Calculated properties

crystal	space group	system	functional	DOS within ~0.2 eV of E$_{F}$ [states/eV per atom]
Sc$_{3}$NiC$_{4}$(100) slab	Immm, no. 71	6.8 Å slab	DFT-HSE06	0.281